DFT results

With r2SCAN+rVV10, we obtain for PbAcO₂Br in I4mm, No. 107 a ratio of bulk to shear moduli (K/G) of 1.55, a longitudinal elastic wave velocity (vl) of 2.97 km/s, a transverse wave speed cT of 1.75 km/s, a vm of 1.93 km/s, a ΘD of 204 K and a glass limit of κ_lat of 0.45 W m-1 K-1.

Calculations on Ca₃Ni₆Ge₂ in Im-3m, No. 229 with r2SCAN yield a C11 of 149 GPa, a C12 of 68.2 GPa and a C44 of 65.6 GPa.

Calculations on Cr₆NiRh₅ in Immm, No. 71 with r2SCAN yield an EFG Vzz (Ni) of 0.85 ×10²¹ V/m², a ηQ(Ni) of 0.80, a size of the Ni NMR quadrupolar coupling CQ of 3.35 MHz and a highest NQR transition frequency for Ni of 1.84 MHz.

Calculations on Y2S3 in Pnma with r2SCAN shifted to the HSE06 gap yield a refractive index na at 589 nm of 2.89, a refractive index at 589 nm for light polarized along b of 2.85 and a c-axis refractive index at 589 nm of 2.98. Experimentally, Y2S3 (P21/m) has a refractive index of 2.61 (at 589 nm) and a refractive index of 2.61 (at 589 nm, only one index listed).

Calculations on C₂H₆BaN₄O₅ in P2₁/c, No. 14 with r2SCAN+rVV10 shifted to the HSE06 gap yield a direct optical absorption onset E_onset at 1 μm⁻¹ of 5.92 eV, a calculated offset of the absorption onset above the band gap of 0.02 eV, a direct optical absorption onset E_onset at 10 μm⁻¹ of 5.92 eV, a direct optical absorption coefficient α at λ = 589 nm of 0.00 per μm and a photovoltaic efficiency limit of a 0.5 μm film from direct optical transitions of 0.0 %.

Calculations on Mg₃AgIn₄ in C2/m, No. 12 with r2SCAN yield an unscreened free-electron (Drude) plasma energy of 7.05 eV, a smallest principal value of unscreened ħω_p of 6.42 eV, a lowest plasmon energy of 10.70 eV, a Q_LSP (−ε′/ε″) at 633 nm of 1.7, a solar-weighted absorptance of an optically thick sample of 15 % and a visible light transmittance of a 10 nm film of 18 %.

Calculations on C₅H₈N₄O₃ in P2₁, No. 4 with r2SCAN+rVV10 yield a bulk modulus of 16 GPa.

With r2SCAN, we obtain for UOs3 in Pm-3m a U 6d electron count per atom (filled states) of 3.4, a normalized first moment of the occupied U 6d projected density of states about EF of -3.58 eV, a U 5f electron count per atom (filled states) of 2.9, a normalized first moment of the occupied U 5f projected density of states about EF of -1.60 eV, an Os 5d electron count per atom (filled states) of 6.7 and a normalized first moment of the occupied Os 5d projected density of states about EF of -2.78 eV.

Calculations on CaIn₂Ga₂ in I4/mmm, No. 139 with r2SCAN yield a bulk modulus of 51 GPa.

Calculations on Rh2Pt2Cu in C2/m with r2SCAN yield a Rh 4d electron count per atom (filled states) of 8.2, a normalized first moment of the occupied Rh 4d projected density of states about EF of -2.80 eV, a Pt 5d electron count per atom (filled states) of 8.9, a normalized first moment of the occupied Pt 5d projected density of states about EF of -3.72 eV, a Cu 3d electron count per atom (filled states) of 9.7 and a normalized first moment of the occupied Cu 3d projected density of states about EF of -2.48 eV.

Calculations on C₂H₉Cl₂NNiO₄ in P2₁, No. 4 with r2SCAN+U+rVV10 shifted to the HSE06 gap yield a refractive index at 589 nm for light polarized along b of 1.66, a refractive index at 589 nm for light polarized at 40° to a of 1.68 and a refractive index at 589 nm at 40° to the c axis of 1.70.

Calculations on La₄Ni₂Ag₃ in P2/m, No. 10 with r2SCAN yield a G of 18.5 GPa, a Young's modulus of 50.0 GPa, a Poisson's ratio ν of 0.35, a theoretical density of 7.55 g/cm^3, a bulk modulus under hydrostatic loading of 54.7 GPa and a universal elastic anisotropy index of 0.12.

With r2SCAN, we obtain for Li₄SnGeO₆ in C2, No. 5 an energy offset between the first and second valence bands of 0.05 eV.

Calculations on Ce₆Mg₂₃Ge in Fm-3m, No. 225 with r2SCAN yield a Ce 5d electron count per atom (filled states) of 2.8, a normalized first moment of the occupied Ce 5d projected density of states about EF of -1.24 eV, a Ce 4f electron count per atom (filled states) of 1.1, a normalized first moment of the occupied Ce 4f projected density of states about EF of -0.48 eV, a Ge 4s electron count per atom (filled states) of 1.4 and a normalized first moment of the occupied Ge 4s projected density of states about EF of -7.75 eV.

With r2SCAN+rVV10, we obtain for Rb₂CeErSe₄ in P2/m, No. 10 a nearest-neighbour bond length d(Er–Se) of 2.86 Å, a nearest-neighbour bond length d(Ce–Se) of 2.97 Å and a nearest-neighbour bond length d(Rb–Se) of 3.38 Å.

Calculations on C9H14O5 in P21 with r2SCAN+rVV10 yield an energy above the hull (EAH) of 191 meV/atom, a crystal binding energy relative to isolated atoms of 4.58 eV atom⁻¹ and a theoretical density of 1.43 g/cm^3.

With r2SCAN, we obtain for La₂PtCuAs₂O₂ in P-4m2, No. 115 a theoretical density of 8.11 g/cm^3.

With r2SCAN+U, we obtain for U₃F₁₂·H₂O in Cm, No. 8 a bulk modulus of 82 GPa.

With r2SCAN+rVV10 shifted to the HSE06 gap, we obtain for Cs₂NaInBi₂ in Ibam, No. 72 a calculated offset of the absorption onset above the band gap of 0.23 eV, a direct optical absorption onset E_onset at 10 μm⁻¹ of 1.64 eV, a direct optical absorption coefficient α at λ = 589 nm of 23 per μm and a photovoltaic efficiency limit of a 0.5 μm film from direct optical transitions of 22.1 %.

Calculations on KSn(C2O4)F in P21/c with r2SCAN+rVV10 yield a C46 of -7.2 GPa.

With r2SCAN, we obtain for Zr₄Ag in I4/mmm, No. 139 a ΔEf of -0.03 eV atom⁻¹.

With r2SCAN+rVV10, we obtain for Ba4GeI4 in C2/m an energy above the hull (EAH) of 18 meV/atom, a crystal binding energy relative to isolated atoms of 3.73 eV atom⁻¹, a theoretical density of 4.46 g/cm^3 and an E_form (SOC) of -1.630 eV atom⁻¹.

With r2SCAN, we obtain for RbBiO3 in R-3 a density of states effective mass for electrons of 0.51 mₑ, an effective density of states at the conduction band edge at 300 K of 9.1e+18 per cm³, an energy separation to the next conduction band of 2.13 eV, a hole effective mass mp* of 8.8 mₑ, a density of states effective mass of holes of 24 mₑ and an effective DOS Nv (T = 300 K) of 2.9e+21 per cm³.

With r2SCAN+rVV10, we obtain for K₂NaIn₃Cl₆ in C2/m, No. 12 an electron effective mass m* of 0.94 mₑ.

Calculations on Zr₃Rh₄Ge₂Si₂ in Immm, No. 71 with r2SCAN yield a Zr 4d electron count per atom (filled states) of 3.0, a normalized first moment of the occupied Zr 4d projected density of states about EF of -2.59 eV, a Rh 4d electron count per atom (filled states) of 8.3, a normalized first moment of the occupied Rh 4d projected density of states about EF of -3.12 eV, a Ge 4s electron count per atom (filled states) of 1.3 and a normalized first moment of the occupied Ge 4s projected density of states about EF of -9.37 eV.

With r2SCAN, we obtain for LaNiIrGe2 in I-4m2 a μ_0M_s of 0.10 T and a spin polarization P at the Fermi energy of 17 %.

With r2SCAN+U, we obtain for chromium vanadate in P2/c, No. 13 a hole mass 21° off the bc-plane normal of 2.2 mₑ, a hole effective mass mh* at 21° from [001] of 11 mₑ and a hole eff. mass (b direction) of 26 mₑ.

Calculations on Ti₅V(PO₄)₆ in P1, No. 1 with HSE06 yield a calculated minimum direct band gap of 1.45 eV.

With r2SCAN, we obtain for SnW₂O₈ in P2/c, No. 13 a nearest-neighbour bond length d(W–O) of 1.77 Å and a nearest-neighbour bond length d(Sn–O) of 2.03 Å.

Calculations on CsRbPtH₂ in R3m, No. 160 with r2SCAN+rVV10 yield a ΔEf of -0.35 eV atom⁻¹.

Calculations on MgSc2Te4 in Fd-3m with r2SCAN+rVV10 yield a dE_g/dP of -37.5 meV/GPa, a calculated band gap volume deformation potential of 1.84 eV, a calculated hydrostatic deformation potential of the lowest direct gap (dE/d ln V) of 1.84 eV and a bulk modulus under hydrostatic loading of 49.1 GPa.

Calculations on Co3Ir in Pnma with r2SCAN yield a ρλ product along the least favorable axis of 11.2 ×10⁻¹⁶ Ω m² and a transport spin polarisation of 16 %.